compound & symmetry & functional & result \\
\hline
Pd2Cu6Ge & C2/m & DFT-r2SCAN & unscreened free-electron (Drude) plasma energy 5.57 eV; minimum unscreened ħω_p over polarizations 4.97 eV; LSPR quality factor −ε′/ε″ (λ = 633 nm) 0.60; absorptance averaged over the solar spectrum in the opaque limit 32 %; visible light transmittance of a 10 nm film 27 %; energy width ΔE of the hyperbolic window 0.00 eV \\
LaIrGe$_3$ & I4mm & DFT-r2SCAN & PDOS(E$_F$) of lanthanum 5d orbitals per eV per atom of La 0.21; PDOS(E$_F$) of lanthanum 4f orbitals per eV per atom of La 0.095; PDOS(E$_F$) of iridium 5d orbitals per eV per atom of Ir 0.29; PDOS(E$_F$) of germanium 4s orbitals per eV per atom of Ge 0.037; PDOS(E$_F$) of germanium 4p orbitals per eV per atom of Ge 0.20 \\
Ca$_2$PdAu$_3$Ga$_4$ & P-4m2 & DFT-r2SCAN & unscreened free-electron (Drude) plasma energy 5.17 eV; minimum unscreened ħω_p over polarizations 2.65 eV; energy of the lowest plasmon mode 11.46 eV; LSPR quality factor −ε′/ε″ (λ = 633 nm) 0.98; absorptance averaged over the solar spectrum in the opaque limit 28 %; visible light transmittance of a 10 nm film 31 % \\
BaSrMgSe$_3$ & Pnma & r2SCAN+rVV10 & hole effective mass along c 0.73 m0; hole effective mass along a 1.3 m0; m$_h$* along b 6.3 m0 \\
Ba3GeO5 & R3m & DFT-HSE06 & theoretical minimum direct band gap 4.10 eV; theoretical E$_{gap}$ with SO coupling 4.09 eV \\
BaNi$_3$Cu$_2$ & P6/mmm & DFT-r2SCAN & number of electrons in occupied 5p states per Ba atom 6.0; centroid of the occupied Ba 5p PDOS (E$_F$ = 0) -12.97 eV; number of electrons in occupied 3d states per Ni atom 9.0; centroid of the occupied Ni 3d PDOS (E$_F$ = 0) -1.35 eV; number of electrons in occupied 3d states per Cu atom 9.8; centroid of the occupied Cu 3d PDOS (E$_F$ = 0) -2.95 eV \\
CoSbP & P21/c & DFT-r2SCAN & atomic volume 16.3 Å^3/atom \\
La6SeS5 & C2/m & r2SCAN+rVV10 & centroid of the occupied S 3p PDOS (E$_F$ = 0) -4.66 eV \\